{"compound": "bare W(100)", "system": "one impact of a neutral 15 eV He atom, incident along the normal, on a line that passes 1.19 Å from W at the top and 1.11 Å from W 1.5 Å below the top, slab at 0 K, at the moment of the greatest force on the projectile", "method": "r2SCAN molecular dynamics", "remark": "one trajectory, not a mean", "force on the bombarding species [eV/Å]": 35.9, "distance r from the incident particle to the nearest W atom [Å]": 1.22, "height of the topmost host atom minus that of the projectile [Å]": -0.07, "E_kin,proj [eV]": 4.17}